Calculated properties

| Crystal | Symmetry | Case | Functional | Remark | Result |
|---|---|---|---|---|---|
| ordered Hg0.4Zn0.6Se0.2Te0.8 | No. 160 | - | HSE | - | cell parameter a 4.409 Å; cell length c 53.94 Å; crystal density 6.509 g/cm3; ⟨d_NN⟩ 2.640 Å; shortest interatomic contact 2.461 Å |
| monoclinic VInO4 | No. 12 | Te_{In} center (site 1 of 2), 25% Te doping | HSE | - | cell parameter a 9.897 Å; lattice constant b 9.885 Å; cell length c 6.970 Å; average nearest-neighbor distance at the 6-coordinate dopant site 2.472 Å; relative change in volume per atom 1.567 % |
| CdAs2 | I4122 | Bi substituting for As, 1 in 16 | r²SCAN | - | cell parameter a 8.106 Å; cell length c 4.741 Å; average nearest-neighbor distance at the 4-coordinate dopant site 2.835 Å; relative change in volume per atom 1.972 % |
| gadolinium oxide Gd2O3 | - | slab cut parallel to the (0001) plane, approximately 12 Å thick | GGA-PBEsol | - | cell parameter a 3.705 Å; ⟨d_NN⟩ 2.300 Å; thickness between the outermost atoms 10.01 Å |
| scandium telluride Sc2Te3 | No. 2 | S_{Te} center (site 1 of 6), 1 of 24 replaced | r²SCAN | - | cell parameter a 7.132 Å; lattice constant b 7.158 Å; cell length c 13.77 Å; average nearest-neighbor distance at the 4-coordinate dopant site 2.636 Å; relative change in volume per atom -1.386 % |
| Fe2Co3 | - | (0001) film, about 10 Å thick ({111} on the underlying cubic axes) | GGA-PBEsol | not the ground state | cell parameter a 2.453 Å; ⟨d_NN⟩ 2.448 Å; thickness between the outermost atoms 8.063 Å |
| intermetallic Zr2Pd9Zn | No. 123 | Ti_{Zr} center, 1 of 4 replaced | r²SCAN | - | cell parameter a 3.969 Å; cell length c 11.68 Å; average nearest-neighbor distance at the 12-coordinate dopant site 2.773 Å; relative change in volume per atom -1.303 % |
| CuGe2P3 | No. 9 | - | r²SCAN | - | cell parameter a 6.534 Å; lattice constant b 11.35 Å; cell length c 6.551 Å |